First-principles data

| Crystal | Space group | System | Functional | Surface energy σ [J m⁻²] |
|---|---|---|---|---|
| Ca2MgO3 | Immm | (001) surface, 14.6 Å film | DFT (PBEsol) | 1.50 |